{"formula": "hexagonal Y₂CoMnO₆", "sg": "#187", "xc": "GGA-PBE", "maximum atom-resolved spin moment [Bohr magnetons]": 3.552}
{"formula": "tetragonal TaMoCo₆", "sg": "#123", "xc": "PET-OMat-S (machine-learned potential)", "lowest optical phonon frequency at Γ (imaginary shown as negative) [cm⁻¹]": 132.0}
{"formula": "cubic SrPbTi₂O₆", "sg": "#225", "case": "+1.5% uniaxial strain along [111]", "xc": "GGA-PBE", "atomic volume [Å³ per atom]": 12.5}
{"formula": "trigonal HfSnSSe₃", "sg": "#156", "case": "-1% biaxial strain in the (0001) plane", "xc": "r2SCAN+D3(BJ)", "hole effective mass mh* harmonically averaged over directions [m₀]": 0.287, "strain energy [meV atom⁻¹]": 2.453, "mean in-plane stress σ∥ (positive = tensile) [GPa]": -1.555}
{"formula": "Hf3TiN4", "sg": "Cmmm", "case": "-2% biaxial strain in the (100) plane", "xc": "DFT-LDA", "average DOS within approximately ±0.2 eV of the Fermi level [states/eV per atom]": 0.342}
{"formula": "orthorhombic InGaAs₂", "sg": "#26", "xc": "PBE+D3(BJ)+SOC", "remark": "doubtful: it includes the strain energy of another functional's geometry", "formation energy [eV atom⁻¹]": -0.24}
{"formula": "Mg5Se4Te", "sg": "I-4m2", "xc": "PET-OMat-S (machine-learned potential)", "remark": "without LO-TO splitting", "highest optical phonon frequency at Γ [cm⁻¹]": 311}
{"formula": "orthorhombic CuZnAlSb₂", "sg": "#47", "xc": "r2SCAN meta-GGA", "DOS at EF [states/eV per atom]": 0.404}
{"formula": "orthorhombic Cr₃Fe₃Sn₂", "sg": "#38", "xc": "SevenNet-l3i5 (machine-learned potential)", "remark": "without LO-TO splitting", "highest optical phonon frequency at Γ [cm⁻¹]": 280}
{"formula": "SnTiO2Te", "sg": "Pmm2", "xc": "DFT-LDA", "remark": "without LO-TO splitting", "highest optical phonon frequency at Γ [cm⁻¹]": 797}
{"formula": "RePtNiGa", "sg": "F-43m", "xc": "MACE-MPA-0 (machine-learned potential)", "remark": "not the ground state", "elastic stiffness c11 [GPa]": 175.2, "elastic stiffness c12 [GPa]": 252.4, "elastic stiffness c44 [GPa]": 46.42}
{"formula": "trigonal AuAlSe₂", "sg": "#156", "case": "on the lattice of AuGaSe2", "xc": "GGA-PBE", "average DOS within approximately ±0.2 eV of the Fermi level [states/eV per atom]": 0.177, "avg. Fermi velocity vF [10⁵ m/s]": 3.413}
{"formula": "SnWS₄", "case": "2D form", "xc": "rSCAN", "vacuum work function [eV]": 6.13}
{"formula": "tetragonal LiLaSb₂O₇", "sg": "#119", "case": "-1.5% biaxial strain in the (001) plane", "xc": "PET-OMat-S+D3(BJ) (machine-learned potential)", "atomic volume [Å³ per atom]": 13.6}
{"formula": "ferroelectric orthorhombic HfO₂", "case": "-0.5% uniaxial strain along [100]", "xc": "MACE-MPA-0 (machine-learned potential)", "strain energy [meV atom⁻¹]": 0.274, "uniaxial stress (+ tensile, − compressive) [GPa]": -1.579}
{"formula": "cubic Hf₃ScN₄", "sg": "#221", "xc": "GGA-PBEsol", "average DOS within approximately ±0.2 eV of the Fermi level [states/eV per atom]": 0.256}